DFT results

| crystal | space group | system | method | mean IS (vs. EuF3) [mm/s] |
|---|---|---|---|---|
| monoclinic EuCrO5H | P2_1/c | Mössbauer hyperfine parameters of 151Eu | r²SCAN | 1.6 |
| orthorhombic InEu3P3 | Pnma | Mössbauer hyperfine parameters of 151Eu | r2SCAN+rVV10 | -9.3 |
| monoclinic EuKGe2O6 | C2/c | Mössbauer hyperfine parameters of 151Eu | r²SCAN | 1.7 |
| monoclinic Sn5Au2Eu2 | P2_1/m | Mössbauer hyperfine parameters of 151Eu | r²SCAN | -10.6 |
| rhombohedral Pd2Eu3 | R-3 | Mössbauer hyperfine parameters of 151Eu | r²SCAN | -5.1 |
| tetragonal Eu4As2O | I4/mmm | Mössbauer hyperfine parameters of 151Eu | r2SCAN+rVV10 | -9.3 |
| Eu3MgTa2O9 | P-3m1 | 151Eu Mössbauer spectrum | r²SCAN | -14.3 |
| orthorhombic BeEu3O5 | Pnma | Mössbauer hyperfine parameters of 151Eu | r²SCAN | -3.1 |